Calculated properties

We ran ωB97M-V/SMD//B3LYP-D4 with no outer waters and a literature proton hydration energy on the aqueous half-reaction [Fe(NH3)4(H2O)2]³⁺ + e⁻ ⇌ [Fe(NH3)4(H2O)2]²⁺ (remark: this method missed its lab check; the method's mean absolute error on like measurements is 0.49 V; a species may have a lower form) and found that its standard reduction potential vs SHE is 1.43 V.

We ran LAK ΔSCF on r2SCAN geometries on an In atom (with a share of the trapped electrons; neighbours O at 2.13, 2.14 and 2.15 Å; nearest metal Ga at 2.64 Å; 2.62 Å from the defect) at interstitial H (charge -1; as a hydroxyl; nearest metals Zn at 2.5 Å, Ga at 2.5 Å, In at 2.6 Å, In at 2.7 Å and Zn at 3.0 Å) in reduced-density amorphous InGaZnO$_{4}$ (ρ = 5.24 g cm⁻³) (remark: not checked against measurements; a learned potential made the glass; metals trap two of the electrons, and in HSE06 such forms are almost never as stable as charge +1; includes a lasting rearrangement of the glass; without the cell's charged background, about 0.2 eV higher per unit of positive charge) and found that its core-level In 3d binding-energy shift (relative to its element's mean in the defect-free film) is -0.06 eV.

When O at the C position complexed with interstitial H in 4H-SiC (lowest-energy configuration for each charge state) is calculated with r²SCAN (remark: the pair may not be bound; not checked against measurements), the lowest principal value of the elastic dipole (positive if it expands the crystal) (charge +3, Fermi level at the valence band top) is -5.9 eV, the middle principal value of the elastic dipole (positive if it expands the crystal) (charge +3, Fermi level at the valence band top) is 4.1 eV and the highest principal value of the elastic dipole (positive if it expands the crystal) (charge +3, Fermi level at the valence band top) is 8.9 eV.

We ran r2SCAN+rVV10 on an O atom (bonded to C; one of 2 alike) of intact adsorbed CoCp(CO)2 on clean Rh(111) (1.01 nm⁻² coverage) (remark: at best metastable, as a reacted form is lower) and found that its bond length O-C is 1.18 Å and its height above the adsorbate-free surface's top heavy atom is 2.9 Å.

We ran PBE0-D3(BJ)//ωB97X-D3(BJ) on the gas-phase dissociative ionization e⁻ + Ru(CO)(CNMe) → Ru(CNMe)⁺ + CO + 2 e⁻ (CNMe: methyl isocyanide) (remark: not checked against measurements; a ground state's spin is unsure) and found that its thermochemical threshold energy at 0 K is 8.33 eV.

When Nb at the Ga position in β-Ga$_{2}$O$_{3}$ (C2/m) (charge +2, on the Ga site with 6 O at 1.94 to 2.07 Å, atom: O with 1 Nb at 1.90 Å and 2 Ga at 1.91 to 2.09 Å, 1.9 Å from the defect) is calculated with r²SCAN, the Bader charge of O (ground state) is -1.22 e and the change in the Bader charge of O (from the perfect crystal) is 0.08 e.

We ran ωB97X-D3(BJ) on gaseous TaClBr4⁺ (doublet, rearranged, cation of: tetrabromochlorotantalum) and found that its Ta-Cl distance is 2.233 Å and its shortest Ta-Br distance is 2.350 Å.

When W at the Ga position in monoclinic ordered Ga$_{0.125}$Al$_{0.875}$N (Cm) (ordered alloy) is calculated with r2SCAN with HSE06 band edges (remark: spin-orbit coupling matters here, and is left out; less sure for a partly filled d or f shell; the host's gap may be too narrow), the transition level above valence band (+2/+1) is 2.27 eV, the transition level below conduction band (+2/+1) is 2.96 eV, the transition level above valence band (+1/0) is 4.06 eV, the transition level below conduction band (+1/0) is 1.17 eV, the transition level above valence band (0/-1) is 4.72 eV and the transition level below conduction band (0/-1) is 0.51 eV.

When Ir adatom on free-standing 1L 1H-MoTe$_{2}$ with one top-face Te atom exchanged for O is calculated with rev-vdW-DF2 on r2SCAN+rVV10 geometries (remark: the same calculation in r2SCAN+rVV10 missed its lab check), the binding energy (at its deepest site, against the free atom, positive if bound) is 5.09 eV and the energy relative to an adatom on the pristine sheet (at its deepest site) is -1.43 eV.

We ran r2SCAN ΔSCF on r2SCAN+rVV10 geometries on an N atom (in C5H9N2, which has no bond to the surface; bonded to 3 C; one of 2 alike) of reacted 1,3-dimethylimidazol-2-ylidene (turned into C5H9N2 (with H from the slab, with no bond to the surface)) on Ru(0001), with a full layer of H in fcc hollows (coverage 0.99 per nm²) (remark: not checked against measurements; other products may be lower) and found that its initial-state part of the N 1s shift (relative to N bonded to 3 C in gaseous IMe, after adding the adsorbate-free surface's work function) is 3.84 eV.

When the reaction Al(C2H5)2(Cp)* → Al(C2H5)2* + (Cp)* on Al-terminated θ-CuAl2(001) is calculated with RPBE//rev-vdW-DF2 (remark: the reactant is unbound in this method, so this means little), the activation barrier from the adsorbed reactant is 0.12 eV.

When hexagonal Lu$_{5}$In$_{3}$ (P6$_{3}$/mcm) is calculated with r²SCAN (remark: a lower, magnetic state may exist), the lattice constant a is 8.826 Å and the lattice constant c is 6.364 Å.

We ran LDA on wurtzite AlN with Ca on 12.5% of the cation sites and Ge on 12.5% of the cation sites (stress-free, one quasi-random Al36Ca6Ge6N48 cell) and found that its longitudinal sound speed along c at open circuit is 9.47 km/s.

We ran r2SCAN+rVV10 on a freestanding (001)-oriented nonpolar Pbcn HfO$_{2}$ thin film with a thickness of 6 cation layers (indexed in a 4.9 × 5.7 × 5.2 Å basis, double-sided H$_{2}$O adsorption, 2 per side per 28 Å² cell) (remark: not checked against measurements; sensitive to the arrangement of H; the k-mesh can miss a band edge) and found that its ionisation energy (mean of both faces) is 7.07 eV, its electron affinity (mean of both faces) is 1.79 eV and its calculated band gap (counting any surface states) is 5.29 eV.

We ran harmonic transition-state theory on r2SCAN+rVV10//rev-vdW-DF2 on the reaction MoO2(acac)* → MoO(acac)* + O* on Mo(321) (acac: acetylacetonate) (remark: the same calculation in rev-vdW-DF2 missed its lab check on barriers) and found that its log10 of the forward rate constant in s⁻¹ (200 °C) is 9.6, its log10 of the forward rate constant in s⁻¹ (300 °C) is 10.2, its log10 of the forward rate constant in s⁻¹ (400 °C) is 10.6 and its log10 of the backward rate constant in s⁻¹ (300 °C, per site at unit coverages) is 1.9.

When an isolated pair of neutral Ga and Kr atoms (lowest electronic state found, head-on collision, by centre-of-mass energy) is calculated with scalar-relativistic CCSD(T) (remark: not checked against measurements), the distance of closest approach (at 1 eV) is 2.387 Å, the distance of closest approach (at 3 eV) is 2.044 Å, the distance of closest approach (at 10 eV) is 1.682 Å, the distance of closest approach (at 30 eV) is 1.377 Å, the distance of closest approach (at 100 eV) is 1.063 Å and the distance of closest approach (at 300 eV) is 0.818 Å.

When a Cl atom (in ClMoO2; bonded to Mo) of the adsorbed product of the step MoO2Cl2 → MoO2Cl* + Cl* on bare Ge(100), with buckled dimers (p(2×2)) (coverage 0.78 per nm²) is calculated with HSE06 ΔSCF on r2SCAN+rVV10 geometries (remark: its lab check passed, but had no case like this; the product may have lower forms; less sure, as electrons probably drifted into a level that the hole pulls down), the core-level Cl 2p3/2 binding energy (from the vacuum level of the adsorbate-free surface, calibrated to one measured line) is 203.47 eV.

We ran PBEsol + Boltzmann transport on CaCu5-type SrCu$_{5}$ (remark: the same calculation in r2SCAN missed its lab check) and found that its electron mean free path at 295 K, as ρλ over the phonon-limited resistivity (along a) is 9.62 nm, its electron mean free path at 295 K, as ρλ over the phonon-limited resistivity (along c) is 9.81 nm, its current-weighted electron mean free path at 295 K (along a) is 11.5 nm and its current-weighted electron mean free path at 295 K (along c) is 10.6 nm.

When a free-standing (010) film of 2 cation layers cut from polar orthorhombic (Pca21) Hf0.5Zr0.5O2 (polar axis c, Hf and Zr in alternate planes, with 2 × (O replaced by 2 F) on each face per 27 Å² cell) is calculated with HSE06 on r2SCAN+rVV10 geometries (remark: not checked against measurements), the energy of the crystal that it was cut from relative to the bulk monoclinic (P21/c) phase is 66.5 meV per cation.

When aqueous GeH2(OH)-SiH3 (before any attack on the bond shown by the dash) is calculated with B3LYP-D4/C-PCM, the Ge-Si distance (bond to the leaving group) is 2.390 Å.

We ran r2SCAN-D4//PBE0-D3(BJ) on gaseous Co(acac)2 (acac: acetylacetonato) and found that its energy of the doublet relative to the quartet is 17.3 kJ/mol.

When Na_Ru in a-Ru$_{37}$Ta$_{37}$N$_{26}$ (avg. over sites) is calculated with r²SCAN (remark: not checked against measurements; a learned potential made the glass; only 2 sites gave a value), the substitution energy (against bulk Na and bulk Ru) is 2.08 eV.

We ran B3LYP-D4/C-PCM on the first transition state in the aqueous cleavage of the Si-O bond of Si(OH)3-OAs(OH)2 (a cluster model of arsenic-doped oxide) by HF2⁻ (3 further explicit waters, etchant at 1 mol/L, associative path; at this point: Si-F forms and H transfer) and found that its Si-O distance (bond to the leaving group) is 1.645 Å, its magnitude of the imaginary frequency is 173 cm-1, its Si-F distance (forming bond) is 2.257 Å and its angle between the forming bond and the bond to the leaving group is 82 degrees.

When the aqueous half-reaction [AuCl(OH)(H2O)2]⁺ + 2 e⁻ ⇌ [AuCl(OH)]⁻ + 2 H2O is calculated with ωB97M-V/SMD//B3LYP-D4 with 12 explicit outer waters (remark: the method's mean absolute error on like measurements is 0.19 V), the standard reduction potential vs SHE is 1.13 V.

When an O atom (bonded to 2 Ga and 1 Zn; 3.16 Å from the defect) at an O vacancy holding one H (charge -1; as H on metal; the missing O was bonded to 1 In, 1 Ga and 2 Zn; nearest metals Zn at 1.4 Å, Ga at 1.6 Å, Zn at 2.3 Å, In at 2.4 Å and Ga at 3.4 Å) in amorphous InGaZnO_x (In/Ga/Zn molar ratio 1/3/2) is calculated with LAK on r2SCAN geometries (remark: such values missed their lab check; a learned potential made the glass; it may ionize in a larger cell; metals trap two of the electrons, and in HSE06 such forms are almost never as stable as charge +1), the quadrupole coupling C_Q of ¹⁷O is 4.21 MHz.

We ran rev-vdW-DF2 on the surface step Ir(CH$_{2}$CHCH$_{2}$)$_{2}$* + O* → Ir(CH$_{2}$CHCH$_{2}$)(CH$_{2}$CHCH)* + OH* on the (211) face of iridium (remark: this method missed its lab check) and found that its activation barrier from the separately adsorbed reactants is 1.46 eV.

When a C atom (in CH3Al; bonded to 3 H and Al) of reacted AlHMe2 (split into CH4Al (on Si) and CH3 (on Si)) on adsorbate-free Si(100) with buckled Si-Si dimers in a p(2×2) arrangement (0.85 nm⁻² coverage) is calculated with HSE06 ΔSCF on r2SCAN+rVV10 geometries (remark: not checked against measurements; other products may be lower), the core-level C 1s binding-energy shift (relative to C bonded to 3 H and Al in gaseous AlHMe2) is -0.91 eV.

We ran rev-vdW-DF2//r2SCAN+rVV10 on the reaction O-H* + HfCl4 → O-HfCl3* + HCl on amorphous TiO2 with 4.1 OH per nm² (1.46 nm² cell) (remark: r2SCAN+rVV10 missed its lab check on barriers; one patch of a glass that a learned potential made) and found that its activation barrier (from the adsorbed state) is 0.56 eV and its transition-state energy (relative to the separated reactants) is -1.17 eV.

We ran RPBE//rev-vdW-DF2 on the reaction Mo((CH3)3CN)2(N(CH3)2)2(NH)* → Mo((CH3)3CN)2(HN(CH3)2)(N(CH3)2)N* on Mo/N-terminated β-Mo2N(001) (remark: this method puts whole depositions too far uphill) and found that its reaction energy (each species adsorbed separately) is 0.28 eV.

We ran ωB97M-V//ωB97X-D3(BJ) on the appearance of F⁺ from gaseous CuF(NH$_{2}$) under electron impact (co-products: Cu(NH$_{2}$) + 2 e⁻) (remark: not checked against measurements; the double hybrid and the other functionals disagree) and found that its thermochemical threshold energy at 0 K is 21.65 eV.

When N on O's site (2.0 Å into the amorphous HfO2 from the electrode's outer plane; nearest its centre are N at 0.0 Å, Ti at 1.9 Å and Hf at 2.0 Å) in a stack of TiN(001)/a-HfO$_{2}$/a-SiO$_{2}$/TiN(001) with 1.7 nm⁻² of excess O is calculated with PBEsol on r2SCAN geometries (remark: atoms' shifts narrowly missed their lab check; one small model of the interface), the initial-state Ti 2p binding-energy shift caused by the defect (one atom 1.9 Å from the defect's centre) is -0.13 eV, the initial-state Hf 4f binding-energy shift caused by the defect (one atom 2.0 Å from the defect's centre) is -0.38 eV, the initial-state Hf 4f binding-energy shift caused by the defect (one atom 2.1 Å from the defect's centre) is -0.23 eV, the initial-state O 1s binding-energy shift caused by the defect (one atom 2.8 Å from the defect's centre, the lower in value of 2 sorts there) is -0.12 eV, the initial-state O 1s binding-energy shift caused by the defect (one atom 2.8 Å from the defect's centre, the higher in value of 2 sorts there) is -0.06 eV and the initial-state N 1s binding-energy shift caused by the defect (one atom 2.8 Å from the defect's centre) is -0.11 eV.

We ran optB88-vdW//rev-vdW-DF2 on the reaction Ti(CH3CH(CH3)O)4(g) + Si2Cl6(g) + H2(g) → TiSi2(s) + 4 CH3C(CH3)O(g) + 6 HCl(g) (remark: this method missed its lab check, putting depositions too far uphill) and found that its electronic reaction energy is 10.67 eV, its reaction free energy with each gas at 1 bar (200 °C) is 4.76 eV, its reaction free energy with each gas at 1 bar (300 °C) is 3.68 eV and its reaction free energy with each gas at 1 bar (400 °C) is 2.61 eV.